With r²SCAN, we obtain for Al₂BaSi₂ [Pnma, orthorhombic] a Ba 5d PDOS at E_F (states/eV/Ba atom) of 0.065, an Al 3p PDOS at E_F (states/eV/Al atom) of 0.024 and a Si 3p PDOS at E_F (states/eV/Si atom) of 0.10. Calculations on ordered Sr₀.₅Ca₀.₅CrO₄ [I-4m2, tetragonal] with r²SCAN yield a K_0 of 72 GPa. With r²SCAN, we obtain for Mo₅Ta [Cmmm, orthorhombic] a second-order elastic constant C44 of 101 GPa, a second-order elastic constant C55 of 97.2 GPa and a second-order elastic constant C66 of 158 GPa. With r²SCAN, we obtain for PtMg₂Ge [P2₁/m, monoclinic] a DOS(E_F) of 0.38 per eV per atom. With r²SCAN, we obtain for CdAg₂Na₂Cl₆ [C2/m, monoclinic] a number of electrons in occupied 4d states per Ag atom of 9.9, an occupied Ag 4d band centre relative to the VBM of -1.56 eV, a number of electrons in occupied 4d states per Cd atom of 10, an occupied Cd 4d band centre relative to the VBM of -7.49 eV, a number of electrons in occupied 3p states per Cl atom of 5.7 and an occupied Cl 3p band centre relative to the VBM of -2.49 eV. Calculations on CeNb2VO8 [Cmmm] with r2SCAN+U yield a computed band gap E_g of 0.00 eV. Calculations on ZnRh₃W₂ [P4/mmm, tetragonal] with r²SCAN yield an avg. Bader charge (W) of 0.78 e, an avg. Bader charge (Rh) of -0.64 e and an avg. Bader charge (Zn) of 0.36 e. Calculations on ZnNi₄Mn₃ [R-3m, rhombohedral] with r²SCAN yield a magnetization M of 1.84 Bohr magnetons per atom. With r2SCAN+rVV10, we obtain for TiKCsSe₃ [C2/m, monoclinic] a number of electrons in occupied 5p states per Cs atom of 6.0, an occupied Cs 5p band centre relative to the VBM of -7.56 eV, a number of electrons in occupied 3p states per K atom of 6.0, an occupied K 3p band centre relative to the VBM of -12.99 eV, a number of electrons in occupied 3d states per Ti atom of 2.7 and an occupied Ti 3d band centre relative to the VBM of -1.59 eV. Calculations on In₃MgK₃Cl₈ [R-3m, rhombohedral] with r2SCAN+rVV10 yield an effective mass of holes in the a–b plane of 5.0 mₑ and a hole effective mass along the c axis of 1.2 mₑ. With r²SCAN, we obtain for MgHf3Ru2 [P4/mmm] a distance between the nearest hafnium and ruthenium atoms of 2.79 Å and a distance between the nearest magnesium and hafnium atoms of 3.00 Å. With r2SCAN+U+rVV10, we obtain for CoPbK₂Cl₆ [P-1, triclinic] a heat of formation of -1.60 eV atom⁻¹.